CoCu4Al5 (C2/m), (100) surface, 20.0 Å film
functional: DFT-LDA
remark: doubtful: it includes the strain energy of another functional's geometry
surface energy per unit area: 2.17 J m-2

SnFBr (P21/m, #11), nanosheet, 1 ML
functional: r2SCAN+rVV10
cleavage energy Ecl: 0.51 J m-2

(110) RuB surface (I41md, #109), 5.0 Å thick film
functional: HSE
calculated band gap: 0.00 eV

WN (P63mc, #186), vanadium-on-W substitution (site 2 of 2), site fraction 1/16
functional: r²SCAN
a: 5.714 angstrom
length of lattice vector c: 5.726 angstrom
average distance from the dopant site to its 6 nearest neighbors: 2.145 angstrom
relative change in volume per atom: -0.841 %

BiSb2Te4 (R-3m, #166)
functional: DFT-LDA
lowest zone-center optical phonon frequency (negative if imaginary): 48.67 cm⁻¹

TaGe2 (P3212, #153), Ni_Ge, site fraction 1/18
functional: HSE
ΔE_sub: 0.12 eV

PtPd2 (P-1, #2)
functional: SevenNet-l3i5 (machine-learned potential)
cell volume per atom: 15.5 A^3/atom

AlScO3 perovskite
functional: HSE
bulk modulus B: 229 GPa
measured: bulk modulus 218 GPa (GdFeO3-type perovskite, isothermal, from high-pressure compression)

Sr2Pd3 (Cmce), (110) surface, 7.2 Å film
functional: r²SCAN
surface energy per unit area: 1.04 J m-2

Pt4Rh7Ru (P-3m1, #164)
functional: AM05
density of states within about 0.4 eV of the Fermi energy: 1.405 states/eV per atom

Zr2HfAl4C6 (R-3m, #166)
functional: HSEsol
remark: doubtful
density of states within about 0.4 eV of the Fermi energy: 0.097 states/eV per atom

Bi3Ca5O12 (P-62m, #189), v_O[0] (3-fold site), 40-atom supercell
functional: WC
density of states within about 0.4 eV of the Fermi energy: 0.116 states/eV per atom